## amorphous InGaZnO4 of low density (5.24 g/cm³), O atom (bonded to 2 In, 1 Ga and 1 Zn at 1.90 to 2.26 Å), defect-free, quenched sample 5
LAK on r2SCAN geometries results
remark: such values missed their lab check; a learned potential made the glass
¹⁷O C_Q: -1.99 MHz